Simulation summary

* wurtzite AlN [P63mc], S on N's site next to Si on Al's site, charge +1, spin 1/2, about Cs symmetry, nucleus: S with 3 Al at 2.23 to 2.27 Å and 1 Si at 2.30 Å, part of the defect, 2.3 Å from the atom with the most spin: r²SCAN on HSE06 geometries (remark: the isotropic part lacks core polarization) isotropic ³³S hyperfine coupling a 1.45 MHz, axial ³³S hyperfine coupling b (A∥ = a + 2b) 0.31 MHz
* zinc-blende GaAs [F-43m], N on As's site next to S on As's site, charge 0, spin 1/2, about Cs symmetry, nucleus: S with 4 Ga at 2.42 to 2.72 Å, part of the defect, 2.72 Å from the atom with the most spin: PBEsol on HSE06 geometries (remark: this charge is never the stable one; probably depends on the cell's size; the isotropic part lacks core polarization) isotropic ³³S hyperfine coupling a 55.3 MHz, axial ³³S hyperfine coupling b (A∥ = a + 2b) 1.83 MHz
* zinc monoxide, N-S pair (N_{O}–S_{O}), charge 0, spin 1/2, about Cs symmetry, nucleus: S with 4 Zn at 2.25 to 2.29 Å, part of the defect, 3.15 Å from the atom with the most spin: DD-PBE0 on HSE06 geometries (remark: the isotropic part lacks core polarization) isotropic ³³S hyperfine coupling a 19.8 MHz, axial ³³S hyperfine coupling b (A∥ = a + 2b) 12.3 MHz